{"compound": "ZrNbB2", "space_group": "Amm2", "method": "r²SCAN", "plasma frequency ωp [eV]": 4.62, "rms Fermi velocity ⟨v_F²⟩^(1/2) [×10⁵ m/s]": 5.40, "product of electrical resistivity ρ and carrier mean free path λ [×10⁻¹⁶ Ω m²]": 13.0, "lowest Drude plasma frequency [eV]": 3.25, "maximum plasma frequency [eV]": 6.41, "product of resistivity and electron mean free path along the most favourable axis [×10⁻¹⁶ Ω m²]": 7.00}
{"compound": "ordered MgIn0.5Al0.5", "space_group": "R-3m", "method": "r²SCAN", "plasma frequency ωp [eV]": 8.86, "rms Fermi velocity ⟨v_F²⟩^(1/2) [×10⁵ m/s]": 13.3, "product of electrical resistivity ρ and carrier mean free path λ [×10⁻¹⁶ Ω m²]": 8.78, "lowest Drude plasma frequency [eV]": 8.10, "maximum plasma frequency [eV]": 9.22, "product of resistivity and electron mean free path along the most favourable axis [×10⁻¹⁶ Ω m²]": 8.28}
{"compound": "Y4NiSb", "space_group": "P21/m", "method": "r²SCAN", "plasma frequency ωp [eV]": 1.83, "rms Fermi velocity ⟨v_F²⟩^(1/2) [×10⁵ m/s]": 2.48, "product of electrical resistivity ρ and carrier mean free path λ [×10⁻¹⁶ Ω m²]": 38.9, "lowest Drude plasma frequency [eV]": 1.67, "maximum plasma frequency [eV]": 2.06, "product of resistivity and electron mean free path along the most favourable axis [×10⁻¹⁶ Ω m²]": 32.9}
{"compound": "La2MgIr3Sn4", "space_group": "P-4m2", "method": "r²SCAN", "plasma frequency ωp [eV]": 3.69, "rms Fermi velocity ⟨v_F²⟩^(1/2) [×10⁵ m/s]": 4.46, "product of electrical resistivity ρ and carrier mean free path λ [×10⁻¹⁶ Ω m²]": 17.2, "lowest Drude plasma frequency [eV]": 1.85, "maximum plasma frequency [eV]": 4.32, "product of resistivity and electron mean free path along the most favourable axis [×10⁻¹⁶ Ω m²]": 12.8}